Simulation summary

r2SCAN molecular dynamics gives the recoil ejection of MoF from the surface of single layer of MoS$_2$, modified by S→F substitution at 8.6 per nm² (single trajectory, E$_{recoil}$ = 10.65 eV, MoF with its bridging ligands kicked collectively along the outward normal, 3 Mo–S + 2 Mo–F + 2 F–Mo bonds to the surface, Mo depth 1.90 Å below the top atom, cell area 1.40 nm², 0 K) a ΔE$_{pot}$(t = 140.5 fs) of 7.47 eV, a ΔE$_{pot}$(t = 172.87 fs) of 7.84 eV, a ΔE$_{pot}$(t = 215.37 fs) of 7.63 eV and a ΔE$_{pot}$(t = 260.43 fs) of 7.91 eV.

r2SCAN molecular dynamics gives one impact of a neutral 50 eV Ar atom on fluorinated monoclinic HfO2(-111), with 18.3 F per nm², after 4.6 exchanges per nm² of O for 2 F (incident along the normal, aimed at a point 0.1 Å from the highest Hf atom, on a line that passes 1.35 Å from F 1.2 Å above the top and 1.67 Å from F 1.0 Å above the top, slab at 0 K, depths below the host's highest atom, negative above it) (remark: one trajectory, not a mean) a ΔE$_{pot}$(t = 0.8 fs) of -0.03 eV, a ΔE$_{pot}$(t = 5 fs) of 0.03 eV, a ΔE$_{pot}$(t = 9.2 fs) of 0.71 eV, a ΔE$_{pot}$(t = 13.5 fs) of 4.50 eV, a ΔE$_{pot}$(t = 18.1 fs) of 13.86 eV and a ΔE$_{pot}$(t = 23.7 fs) of 34.00 eV.

r2SCAN molecular dynamics predicts that the recoil ejection of SiO from the surface of Si$_{0.5}$Ge$_{0.5}$(100)-(2 × 1) with singly H-capped dimer atoms and 13.1 × 10¹⁴ cm⁻² of added O (recoil of 22.4 eV along the outward normal given to the entire SiO group with the ligands it shares with neighbours, 3 Si–O and 1 O–Si surface bonds, Si 4.83 Å beneath the top atom, cell area 1.22 nm², 0 K, one trajectory) has a ΔE$_{pot}$(t = 224.56 fs) of 15.32 eV.

r2SCAN molecular dynamics predicts that one impact of a neutral 50 eV Ar atom on pristine Mo(110) (θ$_i$ = 0° from the normal, aim point 0.1 Å off the topmost Mo, impact parameter b = 0.10 Å (top Mo) and 1.47 Å (Mo, 2.1 Å deep), T$_{slab}$ = 0 K, depth = 0 at the topmost host atom, positive downward) (remark: one trajectory, not a mean) has a ΔE$_{pot}$(t = 28.3 fs) of 5.89 eV, a ΔE$_{pot}$(t = 38.2 fs) of 13.58 eV, a ΔE$_{pot}$(t = 46.9 fs) of 13.82 eV, a ΔE$_{pot}$(t = 55.6 fs) of 13.65 eV, a ΔE$_{pot}$(t = 64.3 fs) of 18.48 eV and a ΔE$_{pot}$(t = 107.4 fs) of 27.27 eV.

r2SCAN molecular dynamics gives the recoil ejection of Cu from the surface of initially clean Cu(111) with 13.7 O atoms added per nm² (single MD trajectory, 7.974 eV outward normal recoil of Cu (4 Cu-Cu, 2 Cu-O surface bonds, depth 0.93 Å below the top atom), cell area 0.66 nm², 0 K) a ΔE$_{pot}$(t = 97.8 fs) of 4.88 eV, a ΔE$_{pot}$(t = 121.79 fs) of 5.47 eV, a ΔE$_{pot}$(t = 148.79 fs) of 5.46 eV and a ΔE$_{pot}$(t = 175.79 fs) of 5.59 eV.

r2SCAN molecular dynamics gives the recoil ejection of F from the surface of bare α-Al$_2$O$_3$(0001) treated so that O is replaced by 2 F (0.7 per nm²) (outward normal impulse on the fluorine atom, bound to the surface via 3 aluminum neighbors and recessed 2.33 Å from the highest atom, recoil energy 14.97 eV, one trajectory in a 1.37 nm² cell at 0 K) a ΔE$_{pot}$(t = 43.19 fs) of 7.72 eV and a ΔE$_{pot}$(t = 52.34 fs) of 8.55 eV.

r2SCAN molecular dynamics gives one impact of a neutral 50 eV Ar atom on β-Si$_3$N$_4$(0001), bare and reconstructed (θ = 75°, impact parameters 1.55 Å to N at 0.5 Å below the top and 1.64 Å to Si at 0.9 Å below the top, T = 0 K, depth z positive into the slab from the highest host atom, z < 0 above it) (remark: one trajectory, not a mean) a ΔE$_{pot}$(t = 168.1 fs) of 3.49 eV.

r2SCAN molecular dynamics gives one impact of a neutral 50 eV Ar atom on silicon (100) (clean p(2×2) buckled-dimer starting surface, added chlorine coverage 10.2 nm⁻²) (incident along the normal, aimed at a point 0.1 Å from the middle of the widest gap between the top atoms, trajectory axis 0.29 Å from Cl sitting 1.1 Å below the top and 0.60 Å from Si sitting 3.0 Å below the top, slab temperature 0 K, depth below the host's uppermost atom (above it counts as negative)) (remark: one trajectory, not a mean) a ΔE$_{pot}$(t = 35.3 fs) of 4.12 eV, a ΔE$_{pot}$(t = 52.4 fs) of 15.80 eV, a ΔE$_{pot}$(t = 123.2 fs) of 28.13 eV, a ΔE$_{pot}$(t = 206.6 fs) of 25.15 eV, a ΔE$_{pot}$(t = 290.3 fs) of 21.84 eV and a ΔE$_{pot}$(t = 374.3 fs) of 20.20 eV.

r2SCAN molecular dynamics gives the recoil ejection of H from the surface of 4H-SiC(0001), with one OH on each top Si atom (6.218 eV primary knock-on atom H in the topmost position, 1 H–O bond to the slab, directed along the normal toward vacuum, 0.98 nm² cell, 0 K, one simulation) a ΔE$_{pot}$(t = 1.63 fs) of 1.56 eV, a ΔE$_{pot}$(t = 3.71 fs) of 3.94 eV, a ΔE$_{pot}$(t = 8.23 fs) of 5.31 eV, a ΔE$_{pot}$(t = 16.05 fs) of 5.42 eV, a ΔE$_{pot}$(t = 23.72 fs) of 5.35 eV and a ΔE$_{pot}$(t = 32.22 fs) of 5.42 eV.

r2SCAN molecular dynamics predicts that the recoil ejection of ZnF from the surface of rearranged form of fluorinated wurtzite ZnO(10-10), with F (kick along the outward normal to the group ZnF as a whole with ligands that it shared with its neighbours, which has 3 Zn-F, 1 Zn-O and 1 F-Zn bonds to the surface and whose Zn lies 1.34 Å below the highest atom, 1.34 nm² cell at 0 K, one trajectory after a recoil of 6.119 eV) (remark: may be off, as the trajectory didn't conserve energy well) has a ΔE$_{pot}$(t = 15.28 fs) of 1.13 eV, a ΔE$_{pot}$(t = 32.36 fs) of 2.08 eV, a ΔE$_{pot}$(t = 53.36 fs) of 2.95 eV, a ΔE$_{pot}$(t = 74.36 fs) of 3.13 eV, a ΔE$_{pot}$(t = 104.36 fs) of 4.11 eV and a ΔE$_{pot}$(t = 146.36 fs) of 4.81 eV.